1. AlFe₂Mn (Fm3̄m, cubic), Zn_{Mn}, 1 in 8: r2SCAN (remark: not the ground state) lattice parameter along the a axis 5.850 Å, ⟨dNN⟩ (dopant site, 8-fold coordination) 2.497 Å, volume change per atom 0.439 %